r²SCAN predicts that Ag6Ga5Al [C2/m] has a 4d orbital population per Ag atom (occupied states) of 9.8, a mean energy of the filled silver 4d states measured from the Fermi level of -5.40 eV, a 4s orbital population per Ga atom (occupied states) of 1.3, a mean energy of the filled gallium 4s states measured from the Fermi level of -6.04 eV, a 4p orbital population per Ga atom (occupied states) of 2.2 and a mean energy of the filled gallium 4p states measured from the Fermi level of -3.92 eV.
r²SCAN gives trigonal V6C2N [P-3m1] a 3d orbital population per V atom (occupied states) of 3.8, a mean energy of the filled vanadium 3d states measured from the Fermi level of -2.33 eV, a 2p orbital population per C atom (occupied states) of 3.3, a mean energy of the filled carbon 2p states measured from the Fermi level of -4.62 eV, a 2p orbital population per N atom (occupied states) of 4.1 and a mean energy of the filled nitrogen 2p states measured from the Fermi level of -6.16 eV.
r²SCAN gives TlYV2O8 [I-4m2] a 3d orbital population per V atom (occupied states) of 2.9, a mean energy of the filled vanadium 3d states measured from the valence band edge of -3.03 eV, a 2p orbital population per O atom (occupied states) of 4.8 and a mean energy of the filled oxygen 2p states measured from the valence band edge of -1.97 eV.
r2SCAN+U gives orthorhombic Sr2Mo2O5N [Pmmm] a 4d orbital population per Mo atom (occupied states) of 3.8, a mean energy of the filled molybdenum 4d states measured from the Fermi level of -4.83 eV, a 2p orbital population per O atom (occupied states) of 5.0, a mean energy of the filled oxygen 2p states measured from the Fermi level of -4.84 eV, a 2p orbital population per N atom (occupied states) of 4.2 and a mean energy of the filled nitrogen 2p states measured from the Fermi level of -3.20 eV.